| Compound | Symmetry | System | Theory | Remark | HSE06 minimum same-k energy spacing from the lowest conduction band to the next near the conduction band minimum (up to 5 eV) [eV] |
|---|---|---|---|---|---|
| Mg14HgFeSi8O32 | P-1 | carriers: electrons | HSE06 hybrid DFT | without spin-orbit coupling | 0.90 |
| MgTiN2 | R-3m | - | HSE06 hybrid DFT | - | 2.73 |
| Sr2(O2)F2 | C2/m | - | HSE06 hybrid DFT | - | 1.00 |
| double perovskite Sr2YSbO6 | - | - | HSE06 hybrid DFT | - | 0.20 |